[DFT (r2SCAN)] Hf2TiGeO8 (P2/m), neutral O vacancy (next to 2 Ge and 1 Hf), 24-atom cell, from the pure elements: formation enthalpy = 5.3 eV
[SG4] ordered InP0.5As0.25Sb0.25 (Cm, no. 8), neutral indium-site vacancy (site 2 of 8), 32-atom cell, from the pure elements (remark: doubtful: it includes the strain energy of another functional's geometry): formation enthalpy = 2.8 eV
[WC] Cu3P2Y (P-1, no. 2), neutral native copper interstitial, 24-atom cell, from the pure elements (remark: doubtful: it includes the strain energy of another functional's geometry): formation enthalpy = 2.4 eV
[r2SCAN+rVV10] AlB4Cr2V (Pmmm, no. 47), neutral aluminum-site vacancy, 32-atom cell, from the pure elements: formation enthalpy = 3.5 eV
[r2SCAN+rVV10] ordered Cd2Sn2.5Ge0.5O8 (P-1, no. 2), neutral oxygen-site vacancy (site 8 of 8), 26-atom cell, from the pure elements (remark: doubtful: it includes the strain energy of another functional's geometry): formation enthalpy = 3.2 eV
[DFT (PBEsol)] O6RuScSr2 (R-3, no. 148), neutral native oxygen interstitial, 30-atom cell, from the pure elements (remark: not the ground state): formation enthalpy = 1.3 eV
[MACE-MPA-0 (machine-learned potential)] MgZn7S4Se4 (P3m1), neutral Li interstitial, 48-atom cell, from the pure elements: formation enthalpy = -0.4 eV
[DFT (PBEsol)] La4LuO9Y (Cm, no. 8), neutral lanthanum-site vacancy (site 3 of 4), 30-atom cell, from the pure elements (remark: doubtful): formation enthalpy = 12.7 eV
[MACE-MPA-0 (machine-learned potential)] BiSc4Se3 (Pmmm, no. 47), neutral hydrogen interstitial, 32-atom cell, from the pure elements: formation enthalpy = 0.0 eV
[r2SCAN+SOC] Al6NbV (P4/mmm, no. 123), neutral aluminum-site vacancy (next to 8 Al, 2 Nb and 2 V), 32-atom cell, from the pure elements: formation enthalpy = 2.9 eV
[SOGGA11] NbVW (Imma, no. 74), neutral vanadium-site vacancy, 36-atom cell, from the pure elements (remark: doubtful: it includes the strain energy of another functional's geometry): formation enthalpy = 2.6 eV
[DFT (PBEsol)] GeSc4Se2Te (P2/m, no. 10), neutral selenium-site vacancy (site 2 of 2), 32-atom cell, from the pure elements: formation enthalpy = 4.0 eV
[DFT (r2SCAN)] Mn3Ta (P3m1, no. 156), neutral tantalum-site vacancy (next to 12 Mn and 4 Ta), 36-atom cell, Ta-rich (remark: not the ground state; doubtful: the cells may be in different spin or electronic states, so their differences needn't come from the stated change): formation enthalpy = 3.2 eV
[r2SCAN+SOC] GeSi7Ti3W (P2, no. 3), neutral germanium on the silicon site (site 7 of 7), 36-atom cell, from the pure elements (remark: doubtful: it includes the strain energy of another functional's geometry): formation enthalpy = 0.5 eV
[PET-OMat-S (machine-learned potential)] CdGeIn2O6 (R3, no. 146), neutral cadmium-site vacancy, 40-atom cell, from the pure elements: formation enthalpy = 4.4 eV
[hybrid DFT (HSE06)] S4SeTeZn6 (Cm, no. 8), neutral zinc-site vacancy (site 5 of 6), 36-atom cell, from the pure elements (remark: doubtful: it includes the strain energy of another functional's geometry): formation enthalpy = 4.4 eV
[r2SCAN+SOC] Ta3V3Rh2 (R32), neutral Ta vacancy, 32-atom cell, from the pure elements: formation enthalpy = 3.8 eV
[PET-MAD-S 1.6 (machine-learned potential)] Al2As2In3N3 (Cm, no. 8), neutral fluorine interstitial, 30-atom cell, from the pure elements: formation enthalpy = -2.8 eV
[hybrid DFT (HSE06)] MgO8Sn3Zn (Cm, no. 8), neutral native tin interstitial, 26-atom cell, from the pure elements: formation enthalpy = 4.3 eV
[hybrid DFT (HSE06)] MgCd2HgTe4 (Amm2), neutral Te vacancy (next to 2 Cd and 2 Hg), 32-atom cell, from the pure elements (remark: doubtful: it includes the strain energy of another functional's geometry): formation enthalpy = 2.0 eV
[DFT (PBEsol)] GeSiC (P1), neutral H interstitial, 48-atom cell, from the pure elements: formation enthalpy = 0.2 eV
[DFT (r2SCAN)] Ge7S2SeTe4 (Cm, no. 8), neutral sulfur on the germanium site (site 7 of 7), 42-atom cell, from the pure elements (remark: doubtful: it includes the strain energy of another functional's geometry): formation enthalpy = 0.9 eV
[DFT (PBEsol)] ordered Sn0.3Ge0.1Si0.6 (Cm, no. 8), neutral silicon-site vacancy (site 4 of 6), 30-atom cell, from the pure elements (remark: doubtful): formation enthalpy = 1.2 eV
[r2SCAN+D3(BJ)] AsBa2HgSb (P-1, no. 2), neutral arsenic-site vacancy, 30-atom cell, from the pure elements: formation enthalpy = 1.9 eV